Calculated properties

## aqueous [AsOCl(OH)]⁻, trigonal pyramidal, singlet
B3LYP-D4/C-PCM with no outer waters results
maximum harmonic vibrational wavenumber: 3726 cm⁻¹

## orthorhombic AlPd5 in Pnma, #62
rev-vdW-DF2 results
remark: not checked against measurements; counts from a falsely ferromagnetic state of an element
Gibbs formation energy at 200 °C, harmonic phonons: -0.458 eV/atom
Gibbs formation energy at 300 °C, harmonic phonons: -0.458 eV/atom
Gibbs formation energy at 400 °C, harmonic phonons: -0.457 eV/atom